Calculated properties

At the PBEsol level, the (100) surface of InAl2SbAs2 [Imm2] (4.2 Å film) shows an ionization energy of 5.17 eV. According to PBE, ordered AlAs<sub>0.5</sub>Sb<sub>0.5</sub>(11-20) surface [P3m1] (6.3 Å thick layer) has an ionization energy of 5.09 eV. At the PBEsol level, an atomically thin sheet of lead monoselenide [Cmcm] (2 ML) shows an ionization energy of 4.50 eV. At the HSE06@PBE level, ordered AlP<sub>0.5</sub>As<sub>0.5</sub>(11-20) surface [R3m] (5.9 Å thick layer) shows an ionization energy of 5.87 eV. At the HSE06@PBE level, a sheet of Nb3Br8 [R-3m] (2 layers) shows an ionization energy of 4.31 eV. According to MS2, rhombohedral germanium(II) telluride(11-20) surface (12.7 Å thick layer) has an ionization energy of 4.89 eV. According to r²SCAN, Y<sub>2</sub>Si<sub>3</sub>N<sub>4</sub>O<sub>3</sub>(100) surface [P-42<sub>1</sub>m] (7.6 Å thick layer) has an ionization energy of 4.54 eV. At the PBE level, GaInO<sub>3</sub> II(10-10) surface (5.8 Å thick layer) shows an ionization energy of 6.23 eV. At the PBE level, a neutral Br<sub>Cl</sub> center (site 2 of 2) in a sheet of Zr<sub>4</sub>N<sub>4</sub>Cl<sub>3</sub>Br (36-site supercell) (remark: doubtful) shows an ionization energy of 6.55 eV. According to LDA, ZnSiPAs(11-20) surface [R3m] (3.8 Å thick layer) has an ionization energy of 5.87 eV. At the BLYP level, a film with its surfaces parallel to the (100) planes of zirconium(IV) oxide (~9 Å thick, outermost Zr replaced by Hf) shows an ionization energy of 5.00 eV. According to r²SCAN, ordered Sn<sub>0.5</sub>Si<sub>2.5</sub>C(010) surface [Cm] (3.6 Å thick layer) has an ionization energy of 5.19 eV. At the PBEsol level, an atomically thin sheet of indium(II) selenide shows an ionization energy of 6.01 eV. At the rVV10 level, an atomically thin sheet of ordered Sn<sub>0.25</sub>Ge<sub>0.75</sub>I<sub>2</sub> [R-3m] (3 ML) shows an ionization energy of 5.83 eV. When HgS (phase not stated) is measured, the ionisation energy is 5.9 eV (photoelectric threshold). At the r²SCAN level, β-mercury(II) sulfide(110) surface [F-43m] (10.4 Å thick layer) shows an ionization energy of 5.73 eV. At the PBE+D3(BJ) level, an atomically thin sheet of Bi<sub>2</sub>Te<sub>2</sub>Se [R-3m] (2 ML) shows an ionization energy of 5.07 eV.